compound	system	method	remark	result
a-GaZnO (Ga:Zn = 2:1)	O atom (of a hydroxyl; neighbours Ga at 1.93 Å (which has 4 O), Ga at 1.95 Å (4 O); H at 0.973 Å; 0.97 Å from the defect) at an O vacancy with two H 3.4 and 5.8 Å away (charge +2; as one H on metal and a hydroxyl; the missing O was bonded to 2 Ga and 1 Zn; the metals nearest to the vacant site are Ga at 1.7 Å, Ga at 2.0 Å, Zn at 2.2 Å, Ga at 3.3 Å and Zn at 3.4 Å)	LAK ΔSCF on r2SCAN geometries	a learned potential made the glass; includes a lasting rearrangement of the glass; without the cell's charged background, about 0.2 eV higher per unit of positive charge	O 1s core-level binding energy shift relative to the O average in the defect-free film 2.31 eV
bilayer of SnSSe (S-Sn-Se from the bottom) in AbC BaC stacking	stacking sequence read from the bottom up, capital letters denote anions	rev-vdW-DF2	not checked against measurements	electrostatic potential offset between vacuum plateaus (top minus bottom) 499.1 mV; ω_shear (rigid layers) 20.8 1/cm; interlayer breathing mode of rigid layers 29.5 1/cm